dissociation of BHF2 into BF2 and H in the gas phase by B2GP-PLYP-D3(BJ)//ωB97X-D3(BJ) (remark: not checked against measurements) → bond dissociation energy at 0 K 4.55 eV